Calculated properties

## Y$_2$NBi (space group P4/nmm), +2.25% [100]/[001] shear strain
r²SCAN results
electronic density of states near the Fermi level (within about 0.2 eV): 0.067 states/eV per atom
strain energy per atom: 0.859 meV per atom
tangential stress: 0.521 GPa

## RhCo5 (space group C2/m)
LDA results
electronic density of states near the Fermi level (within about 0.2 eV): 1.460 states/eV per atom
spin polarization near the Fermi level: -30.89 %
max. atomic spin moment m$_s$: 1.682 μ_B